Computed values

At the r2SCAN on r2SCAN+rVV10 geometries level, an F atom (bonded to Ti; accepting an H bond from O; one of 3 alike) of intact adsorbed TiF4 on OH-terminated amorphous HfO₂ (6.7 OH nm⁻²) (coverage 0.84 × 10¹⁴ cm⁻²) (remark: one small patch, and a learned potential made the glass; partly dissociated, with a bond stretched by over 18%; a bond of the surface opens) shows a Bader charge of F (ground state) of -0.68 e, a Bader charge of F (with the core hole, counting its charge) of 0.02 e, an adsorbate's gain of Bader electrons with the core hole (which overstates the charge transfer) of 0.24 and a range of the initial-state F 1s shifts over the like atoms (highest less lowest) of 0.23 eV.
At the r2SCAN on r2SCAN+rVV10 geometries level, an F atom (in ClF2; bonded to Cl; accepting an H bond from O) of reacted ClF3 (split into ClF2 (on O and Zn) and F (on Zn)) on hydroxylated wurtzite ZnO(0001), with 5.6 bridging OH per nm² (coverage 0.92 per nm²) (remark: the slab has an unscreened polarization field; other products may be lower) shows a Bader charge of F (ground state) of -0.53 e.
According to r2SCAN on r2SCAN+rVV10 geometries, an F atom (bonded to W, and to Zr of the surface; one of 3 alike) of intact adsorbed WF6 on bare monoclinic ZrO2(-111) (coverage 0.75 per nm²) (remark: at best metastable, as a reacted form is lower) has a Bader charge of F (ground state) of -0.69 e, a Bader charge of F (with the core hole, counting its charge) of 0.00 e, an adsorbate's gain of Bader electrons with the core hole (which overstates the charge transfer) of 0.21 and a range of the initial-state F 1s shifts over the like atoms (highest less lowest) of 0.19 eV.